VZrP(1 0 0) [Pnma], 9.8 Å thin film
functional: PBEsol
surface energy: 2.60 J/m²

ordered Cs0.25K0.5Rb0.25I0.5Br0.5 [I-4m2], neutral K vacancy (next to 4 Br and 2 I), periodic cell with 32 atoms
functional: PBE
computed widest gap near the Fermi level: 3.981 eV
computed gap between filled and empty levels: 0.000 eV

AlLiF4, (110)-cut slab, ca. 9 Å thick, outermost fluorine exchanged for chlorine
functional: HSE06@PBE
computed band gap: 6.78 eV

ordered InTe0.5Se0.5 [P4/mmm]
functional: MACE-MPA-0 (machine-learned potential)
volume: 28.9 Å³ per atom

ordered Mg0.5Zn0.5In2S4 [F-43m]
functional: HSE06
remark: doubtful: it includes the strain energy of another functional's geometry
energy of mixing from MgIn2S4 and ZnIn2S4 in the Fd-3m structure: 1.554 meV/atom

CdHgI4 [P-4m2]
functional: PBE+D3(BJ)
shear modulus (Hill average): 5.54 GPa
Young's modulus (Hill average): 14.69 GPa
elastic constant C11: 30.02 GPa
elastic constant C12: 4.64 GPa

NiAl2 [P-3m1]
functional: PBEsol
volume: 13.5 Å³ per atom

Cu3Au-type Ni3Pt, neutral Ni vacancy, periodic cell with 32 atoms
functional: r2SCAN
density of states within about 0.4 eV of the Fermi level: 1.133 states/eV per atom
spin polarisation near the Fermi level: -71.38 %
net spin moment of the cell: 22.97 μB
largest spin moment on one atom: 1.046 μB

Sr3AsBr3 [Pm-3m]
functional: LDA
hole mass (harmonic mean over directions): 0.314 m_e
shear modulus (Hill average): 21.84 GPa
Young's modulus (Hill average): 54.74 GPa
elastic constant C11: 93.10 GPa
elastic constant C12: 8.94 GPa
elastic constant C44: 13.62 GPa

rock-salt MgSe(1 1 0) [Fm-3m], 5.8 Å thin film
functional: LAK
electron affinity: 4.08 eV

Ta3Hf2(1 0 0) [C2/m], 6.9 Å thin film
functional: LDA
density of states within about 0.2 eV of the Fermi level: 1.307 states/eV per atom

RuO2 [I4_1/amd]
functional: PW91
density of states within about 0.2 eV of the Fermi level: 0.683 states/eV per atom

CuIrBeLi(1 1 0) [F-43m], 3.9 Å thin film
functional: r2SCAN
work function: 3.82 eV

SnPb(1 0 0) [Pmma], 11.8 Å thin film
functional: PBEsol
density of states within about 0.2 eV of the Fermi level: 0.413 states/eV per atom

CoMg2Zn2O5 [Imm2]
functional: LDA
remark: doubtful: it includes the strain energy of another functional's geometry
energy of formation: -1.96 eV per atom

B1 HfN
functional: SCAN
density of states within about 0.4 eV of the Fermi level: 0.296 states/eV per atom